crystal, case, method, remark, result
V_Ge near the interface of a pseudomorphic Si₀.₅Ge₀.₅ epilayer on Si(001), "in the Si₀.₅Ge₀.₅, 7.7 Å away from interface 1, site bonded to 3 germanium and 1 silicon atoms", HISS, one site in one model; a nearby site is lower; a lower state of another sort isn't counted; the defect moves or rebonds away from this site; the same calculation in HSE06 missed its lab check, energy of the -1/-2 transition level relative to the valence-band edge of Si₀.₅Ge₀.₅ 0.67 eV
interstitial H near the interface of SiO2 on Si0.5Ge0.5(001) strained to Si, "8.6 Å into the Si0.5Ge0.5 from interface 1, bonded to 1 Ge + 1 Si at charge +1, bonded to 1 Si at charge -1", TASK, one site in one model; a metastable level in HSE06; includes a wider rearrangement of the stack; the same calculation in HSE06 missed its lab check, energy of the +1/0 transition level relative to the valence-band edge of Si₀.₅Ge₀.₅ 0.37 eV